Calculated properties

gas-phase reaction Ca(OAc)2 → Ca(OAc) + OAc by CCSD(T)//PBE0-D3(BJ) (remark: not checked against measurements; the program warned about an electronic state) -> bond dissociation enthalpy at 298 K 555.8 kJ mol⁻¹
gas-phase reaction CoCp(cod) → Co(cod) + Cp, cod: 1,5-cyclooctadiene by CCSD(T)//PBE0-D3(BJ) (remark: not checked against measurements; the program warned about an electronic state) -> bond dissociation enthalpy at 298 K 434.6 kJ mol⁻¹